Calculated properties

| compound | space group | system | method | remark | electron affinity [eV] |
|---|---|---|---|---|---|
| F3InTl | C2/m, monoclinic | (110) face, thickness t = 4.2 Å | GGA-PBEsol | - | 3.22 |
| F6HgNaRb | P312, trigonal | (11-20) face, thickness t = 8.8 Å | PBEsol+D3(BJ) | - | 7.45 |
| As2Ga5N2Sb | R3m, rhombohedral | (11-20) face, thickness t = 5.6 Å | HSE06 | - | 4.17 |
| MgCN2 (magnesium cyanamide) | R-3m, rhombohedral | (11-20) face, thickness t = 9.8 Å | MGGAC | - | 1.27 |
| Ga5InN6 | C2, monoclinic | (100) face, thickness t = 14.6 Å | PBEsol+D3(BJ) | - | 4.56 |
| LiAlSe2 (lithium aluminum selenide) | Pna21, orthorhombic | (010) face, thickness t = 8.3 Å | revTPSS | - | 3.07 |
| GaSF | Pnnm | sheet, 1 layer | HSE06+D3 | - | 4.31 |
| At3La | - | 2D form | LDA | - | 3.99 |
| Cd4ZnS5 | - | (010) film, about 10 Å thick ({110} on the underlying cubic axes) | GGA-PBEsol | - | 4.30 |
| blossite (copper(II) pyrovanadate) | - | (010) face, thickness t = 5.1 Å | HSE06 | not the ground state | 5.57 |
| Al2InP2Sb | P3m1, trigonal | (11-20) face, thickness t = 6.1 Å | r²SCAN | - | 4.76 |
| AlNaSe2 | I-42d, tetragonal | (110) face, thickness t = 7.0 Å | revTPSS | - | 2.58 |